{"formula": "the reaction HCOOH* → COOH* + H* on Ru(10-15) precovered with 1.8 (EtCp) per nm²", "case": "1.69 nm² cell", "xc": "harmonic transition-state theory on optB88-vdW//rev-vdW-DF2", "remark": "the same calculation in rev-vdW-DF2 missed its lab check on clean surfaces' barriers; an adsorbed state may be short-lived; the saddle is mainly another motion than the bond's breaking", "log10(k_f/s⁻¹) at 200 °C": 11.6, "log10(k_f/s⁻¹) at 300 °C": 11.9, "log10(k_f/s⁻¹) at 400 °C": 12.0}
{"formula": "cleavage of the acetylacetonate ligand from adsorbed AlH2(acac) on Al/Ru-terminated RuAl(110) (both fragments remaining adsorbed)", "case": "acac: acetylacetonate", "xc": "harmonic transition-state theory on optB88-vdW//rev-vdW-DF2", "remark": "the same calculation in rev-vdW-DF2 missed its lab check on barriers; only an estimate, as no saddle converged", "log10(k_f/s⁻¹) at 200 °C": -14.5, "log10(k_f/s⁻¹) at 300 °C": -10.1, "log10(k_f/s⁻¹) at 400 °C": -7.1, "common logarithm of the rate constant of the back reaction in s⁻¹ per site, at 300 °C and unit coverages": 1.4, "log10 of the reaction probability per incident gas molecule at 300 °C": 0.0}
{"formula": "reaction Al(CH3)3* → Al(CH3)2* + CH3* on Al/Cu-terminated θ-CuAl2(101)", "xc": "harmonic transition-state theory on rev-vdW-DF2", "remark": "this method missed its lab check on barriers; it probably has a faster way to split", "log10(k_f/s⁻¹) at 200 °C": 12.6, "log10(k_f/s⁻¹) at 300 °C": 12.6, "log10(k_f/s⁻¹) at 400 °C": 12.7, "common logarithm of the rate constant of the back reaction in s⁻¹ per site, at 300 °C and unit coverages": 8.5, "log10 of the reaction probability per incident gas molecule at 300 °C": 0.0}
{"formula": "the reaction CH3OH* → CH3* + OH* on Mo(110) precovered with 2.9 (CH3)3CN per nm²", "case": "1.75 nm² cell", "xc": "harmonic transition-state theory on RPBE//rev-vdW-DF2", "remark": "a structure isn't fully relaxed; a lower path, on which other bonds change too, may exist; the reactant is unbound in this method, so this means little", "log10(k_f/s⁻¹) at 200 °C": 2.0, "log10(k_f/s⁻¹) at 300 °C": 4.1, "log10(k_f/s⁻¹) at 400 °C": 5.6}
{"formula": "surface step Al(N(CH3)2)Br* → AlBr* + N(CH3)2* on ZrAl3(110) (D023 structure, Al-terminated)", "xc": "harmonic transition-state theory on RPBE//rev-vdW-DF2", "log10(k_f/s⁻¹) at 200 °C": 5.4, "log10(k_f/s⁻¹) at 300 °C": 6.8, "log10(k_f/s⁻¹) at 400 °C": 7.8, "common logarithm of the rate constant of the back reaction in s⁻¹ per site, at 300 °C and unit coverages": 7.0}
{"formula": "decomposition of adsorbed IrO(hfac) to adsorbed IrO and adsorbed hfac on Ir(100)", "case": "hfac: hexafluoroacetylacetonate", "xc": "harmonic transition-state theory on RPBE//rev-vdW-DF2", "remark": "the saddle is mainly another motion than the bond's breaking", "log10(k_f/s⁻¹) at 200 °C": 9.8, "log10(k_f/s⁻¹) at 300 °C": 10.4, "log10(k_f/s⁻¹) at 400 °C": 10.8, "common logarithm of the rate constant of the back reaction in s⁻¹ per site, at 300 °C and unit coverages": -2.9}
{"formula": "the reaction Co(Me-amd)2* → Co(Me-amd)* + Me-amd* on Si-terminated CoSi2(111) precovered with 5.4 CH3 per nm²", "case": "1.49 nm² cell, Me-amd: N,N'-dimethylacetamidinate", "xc": "harmonic transition-state theory on optB88-vdW//rev-vdW-DF2", "remark": "the same calculation in rev-vdW-DF2 missed its lab check on clean surfaces' barriers; the surface itself rearranges; an adsorbed state may be short-lived; the barrier may be far too high, as the path may not begin at the reactant's lowest pose; the barrier may be far too high, as the top wasn't joined to the reactant; no saddle, as the path falls straight to the products; may be too fast, as any rise to the separated fragments isn't counted", "log10(k_f/s⁻¹) at 200 °C": 10.6, "log10(k_f/s⁻¹) at 300 °C": 11.0, "log10(k_f/s⁻¹) at 400 °C": 11.3}
{"formula": "bond scission in Rh(CH2CHCH2)(CO)2* to give Rh(CO)2* and CH2CHCH2* on Rh(211) with a pre-existing NH adlayer of density 7.5 nm⁻²", "case": "surface cell area 1.07 nm²", "xc": "harmonic transition-state theory on optB88-vdW//rev-vdW-DF2", "remark": "the same calculation in rev-vdW-DF2 missed its lab check on clean surfaces' barriers; the layer rearranges into a higher form than its reference, and a lower one may exist; may be too fast, as any rise to the separated fragments isn't counted", "log10(k_f/s⁻¹) at 200 °C": 8.8, "log10(k_f/s⁻¹) at 300 °C": 9.6, "log10(k_f/s⁻¹) at 400 °C": 10.2, "log10 of the reactive uptake coefficient at 300 °C, excluding site blocking by the layer": 0.0}
{"formula": "Co(CO)3(NO)* → Co(CO)3* + NO* on the (100) face of CoSi, Co/Si-terminated, with 12.8 H nm⁻² preadsorbed", "case": "surface cell area 1.17 nm²", "xc": "harmonic transition-state theory on RPBE//rev-vdW-DF2", "remark": "the layer rearranges into a higher form than its reference, and a lower one may exist; an adsorbed state may be short-lived; it may split as it lands; only an estimate, as no saddle converged; may be too fast, as any rise to the separated fragments isn't counted; further bonds break past the saddle; the reactant is unbound in this method, so this means little", "log10(k_f/s⁻¹) at 200 °C": 5.7, "log10(k_f/s⁻¹) at 300 °C": 7.1, "log10(k_f/s⁻¹) at 400 °C": 8.0}
{"formula": "reaction vtms* → Si(CH3)3* + CH2CH* on Al/Cu-terminated η2-CuAl(001) (axes b < c < a)", "case": "vtms: vinyltrimethylsilane, SiC5H12", "xc": "harmonic transition-state theory on optB88-vdW//rev-vdW-DF2", "remark": "the same calculation in rev-vdW-DF2 missed its lab check on barriers", "log10(k_f/s⁻¹) at 200 °C": -5.1, "log10(k_f/s⁻¹) at 300 °C": -2.0, "log10(k_f/s⁻¹) at 400 °C": 0.3, "common logarithm of the rate constant of the back reaction in s⁻¹ per site, at 300 °C and unit coverages": 2.9, "log10 of the reaction probability per incident gas molecule at 300 °C": -4.3}
{"formula": "Zn(C2H5)F* → ZnF* + C2H5* on Pt(111)", "xc": "harmonic transition-state theory on rev-vdW-DF2", "remark": "this method missed its lab check on barriers; the saddle is mainly another motion than the bond's breaking", "log10(k_f/s⁻¹) at 200 °C": 10.9, "log10(k_f/s⁻¹) at 300 °C": 11.2, "log10(k_f/s⁻¹) at 400 °C": 11.4, "common logarithm of the rate constant of the back reaction in s⁻¹ per site, at 300 °C and unit coverages": 0.9, "log10 of the reaction probability per incident gas molecule at 300 °C": 0.0}
{"formula": "reaction HfH(cyclo[CCHCHCHCH])Cp(NH)Cl* → HfH(cyclo[CCHCHCHCH])CpCl* + NH* on Hf/N-terminated HfN(100)", "xc": "harmonic transition-state theory on r2SCAN+rVV10//rev-vdW-DF2", "remark": "the same calculation in rev-vdW-DF2 missed its lab check on barriers; the barrier may be too low, as DFT didn't follow the whole path", "log10(k_f/s⁻¹) at 200 °C": -10.3, "log10(k_f/s⁻¹) at 300 °C": -6.3, "log10(k_f/s⁻¹) at 400 °C": -3.4, "common logarithm of the rate constant of the back reaction in s⁻¹ per site, at 300 °C and unit coverages": 5.5}
{"formula": "reaction Ti(N(CH3)2)2Cl2* → Ti(CH3NCH2)(N(CH3)2)Cl2* + H* on Al-terminated γ-TiAl(110) precovered with 6.6 H per nm²", "case": "surface cell area 1.37 nm²", "xc": "harmonic transition-state theory on optB88-vdW//rev-vdW-DF2", "remark": "the same calculation in rev-vdW-DF2 missed its lab check on clean surfaces' barriers; the layer rearranges into a lower form than its reference; the layer has a lower arrangement that the search missed; counts from the reactant's rearranged layer; the top may be too high, as its layer is in a higher form than the reactant's; may be too fast, as any rise to the separated fragments isn't counted", "log10(k_f/s⁻¹) at 200 °C": -2.8, "log10(k_f/s⁻¹) at 300 °C": 0.1, "log10(k_f/s⁻¹) at 400 °C": 2.2}
{"formula": "CH3CCHC(CH2)O* → CH2CCHC(CH2)O* + H* on the Al-terminated NiAl(100) surface", "xc": "harmonic transition-state theory on r2SCAN+rVV10//rev-vdW-DF2", "remark": "the same calculation in rev-vdW-DF2 missed its lab check on barriers", "log10(k_f/s⁻¹) at 200 °C": 7.4, "log10(k_f/s⁻¹) at 300 °C": 8.4, "log10(k_f/s⁻¹) at 400 °C": 9.1, "common logarithm of the rate constant of the back reaction in s⁻¹ per site, at 300 °C and unit coverages": 2.9}
{"formula": "reaction Hf(N(CH3)2)2(Cp)* → Hf(N(CH3)2)(Cp)* + N(CH3)2* on Si-terminated HfSi(210) (axes b < c < a)", "xc": "harmonic transition-state theory on RPBE//rev-vdW-DF2", "log10(k_f/s⁻¹) at 200 °C": 4.5, "log10(k_f/s⁻¹) at 300 °C": 6.1, "log10(k_f/s⁻¹) at 400 °C": 7.2, "common logarithm of the rate constant of the back reaction in s⁻¹ per site, at 300 °C and unit coverages": 3.7}
{"formula": "reaction SiH3Cl* → SiH2Cl* + H* on Si-terminated IrSi(011) (axes b < a < c) precovered with 2.5 CH2CHCH2 per nm²", "case": "surface cell area 1.57 nm²", "xc": "harmonic transition-state theory on r2SCAN+rVV10//rev-vdW-DF2", "remark": "the same calculation in rev-vdW-DF2 missed its lab check on clean surfaces' barriers; the layer rearranges into a higher form than its reference, and a lower one may exist; DFT didn't follow the whole path", "log10(k_f/s⁻¹) at 200 °C": 8.6, "log10(k_f/s⁻¹) at 300 °C": 9.1, "log10(k_f/s⁻¹) at 400 °C": 9.4, "common logarithm of the rate constant of the back reaction in s⁻¹ per site, at 300 °C and unit coverages": -11.1, "log10 of the reactive uptake coefficient at 300 °C, excluding site blocking by the layer": -3.7}